First-principles data

| Compound | Space group | Case | Functional | E_f [eV] |
|---|---|---|---|---|
| ordered Sn0.375Ge0.625 | Pmm2, No. 25 | neutral missing Sn atom (VSn) (site 2 of 3), supercell size: 32 atoms, chemical potential limit: Sn-rich | PET-MAD-S 1.6 (machine-learned potential) | 1.57 |
| Ir1 Pd1 Rh1 | P-3m1, No. 164 | neutral missing Rh atom (VRh), 54-site supercell, all Δμ = 0 relative to the elemental phases | PET-OMat-S (machine-learned potential) | 1.66 |